Computed values

We ran collision-limit rate theory on r2SCAN-D4//ωB97X-D3(BJ) on the gas-phase protolysis TiH2F2 + H2 → TiH3F + HF (remark: the same calculation in ωB97M-V missed its lab check on rates; no saddle was found, and the real rate may be far lower) and found that its log10 of an upper limit on the rate constant (cm³ molecule⁻¹ s⁻¹) at 100 °C in the high-pressure limit is -41.7, its log10 of an upper limit on the rate constant (cm³ molecule⁻¹ s⁻¹) at 200 °C in the high-pressure limit is -34.6, its log10 of an upper limit on the rate constant (cm³ molecule⁻¹ s⁻¹) at 300 °C in the high-pressure limit is -30.0 and its log10 of an upper limit on the rate constant (cm³ molecule⁻¹ s⁻¹) at 400 °C in the high-pressure limit is -26.8.

We ran collision-limit rate theory on CCSD(T)//ωB97X-D3(BJ) on the gas-phase formation of TiH$_4$ and HCl from TiH$_3$Cl and H$_2$ by protonolysis (remark: the same calculation in ωB97M-V missed its lab check on rates; no saddle was found, and the real rate may be far lower) and found that its log10 of an upper limit on the rate constant (cm³ molecule⁻¹ s⁻¹) at 100 °C in the high-pressure limit is -38.3, its log10 of an upper limit on the rate constant (cm³ molecule⁻¹ s⁻¹) at 200 °C in the high-pressure limit is -32.1, its log10 of an upper limit on the rate constant (cm³ molecule⁻¹ s⁻¹) at 300 °C in the high-pressure limit is -28.0 and its log10 of an upper limit on the rate constant (cm³ molecule⁻¹ s⁻¹) at 400 °C in the high-pressure limit is -25.1.

When ScHCl$_2$ + BH$_3$ → ScH$_2$Cl + BH$_2$Cl (gas-phase ligand exchange) is calculated with collision-limit rate theory on CCSD(T)//ωB97X-D3(BJ) (remark: not checked against measurements; no saddle was found, and the real rate may be far lower; the pair may be trapped as a complex), the log10 of an upper limit on the rate constant (cm³ molecule⁻¹ s⁻¹) at 100 °C in the high-pressure limit is -27.5, the log10 of an upper limit on the rate constant (cm³ molecule⁻¹ s⁻¹) at 200 °C in the high-pressure limit is -23.5, the log10 of an upper limit on the rate constant (cm³ molecule⁻¹ s⁻¹) at 300 °C in the high-pressure limit is -20.8 and the log10 of an upper limit on the rate constant (cm³ molecule⁻¹ s⁻¹) at 400 °C in the high-pressure limit is -19.0.

We ran collision-limit rate theory on PW6B95-D3(BJ)//ωB97X-D3(BJ) on the gas-phase protolysis CoCl2 + (CH3)3CNH2 → Co((CH3)3CNH)Cl + HCl (remark: the same calculation in ωB97M-V missed its lab check on rates; no saddle was found, and the real rate may be far lower; the pair may be trapped as a complex) and found that its log10 of an upper limit on the rate constant (cm³ molecule⁻¹ s⁻¹) at 100 °C in the high-pressure limit is -20.4, its log10 of an upper limit on the rate constant (cm³ molecule⁻¹ s⁻¹) at 200 °C in the high-pressure limit is -18.1, its log10 of an upper limit on the rate constant (cm³ molecule⁻¹ s⁻¹) at 300 °C in the high-pressure limit is -16.6 and its log10 of an upper limit on the rate constant (cm³ molecule⁻¹ s⁻¹) at 400 °C in the high-pressure limit is -15.6.